GeO2-on-germanium system with (001) substrate orientation, Ge atom (bonded to 3 O at 1.86 to 1.92 Å; 0.0 Å from the defect's centre; 3.4 Å into the amorphous GeO2 from the interface) at a Ge dangling bond (backed by three O) (charge -1; 3.4 Å into the amorphous GeO2 from the interface) in a stack by PBEsol ΔSCF on HSE06 geometries (remark: atoms' shifts narrowly missed their lab check; one small model of the interface) → core-level Ge 2p binding-energy shift (relative to the same atom without the defect) -2.21 eV, initial-state part of the Ge 2p shift (relative to the same atom without the defect) -1.97 eV, final-state (screening) part of the Ge 2p shift (relative to the same atom without the defect) -0.24 eV
Si0.5Ge0.5 grown pseudomorphically on Si(001), Ge atom (bonded to 1 Si at 2.40 Å and 2 Ge at 2.45 to 2.60 Å; 2.1 Å from the defect's centre; 4.9 Å into the Si0.5Ge0.5 from the interface) at a Ge vacancy (charge 0; 3.5 Å into the Si0.5Ge0.5 from the interface) in a stack by PBEsol ΔSCF on HSE06 geometries (remark: atoms' shifts narrowly missed their lab check; one small model of the interface) → core-level Ge 2p binding-energy shift (relative to the mean line inside the Si0.5Ge0.5 without the defect) -0.23 eV, initial-state part of the Ge 2p shift (relative to the mean line inside the Si0.5Ge0.5 without the defect) 0.07 eV, final-state (screening) part of the Ge 2p shift (relative to the mean line inside the Si0.5Ge0.5 without the defect) -0.30 eV